Computed values

## LiNbO3-type ZnGeO3 (space group R3c), Se substituting for Ge, 1 in 8
r2SCAN+D3(BJ) results
calculated largest energy gap near the Fermi level: 2.398 eV
calculated HOMO-LUMO gap: 2.398 eV

## SrCa3Sn4O12 (space group Pm), Al substituting for Sn (site 2 of 2), 1 in 8
hybrid DFT (HSE06) results
calculated largest energy gap near the Fermi level: 2.691 eV
calculated HOMO-LUMO gap: 1.405 eV
net spin magnetic moment per cell: 1 Bohr magnetons
largest single-site spin moment (m_max): 0.474 Bohr magnetons

## Cd5ZnS6 (space group P31m), N substitutional on S (site 1 of 3), 1 in every 18 substituted
hybrid DFT (HSE06) results
calculated largest energy gap near the Fermi level: 1.930 eV
calculated HOMO-LUMO gap: 0.000 eV

## Li3NbO4 (space group I-43m), P substituting for O (next to 5 Li and 1 Nb), 1 in 16
hybrid DFT (HSE06) results
calculated largest energy gap near the Fermi level: 1.799 eV
calculated HOMO-LUMO gap: 1.799 eV
net spin magnetic moment per cell: 1 Bohr magnetons
largest single-site spin moment (m_max): 0.472 Bohr magnetons